Task: estimate the HSE06 hybrid DFT result for a selenium atom occupying a boron lattice site (Se_B) in wurtzite boron phosphide (1 in 36).
Answer: calculated highest occupied to lowest unoccupied eigenvalue gap 0.000 eV

Task: estimate the DSH result for a germanium atom occupying a nitrogen lattice site (Ge_N) in cubic SiC2N4 (Pn-3m) (1 in 16).
Answer: total magnetization of the cell 1 μB and largest on-site spin moment 0.111 μB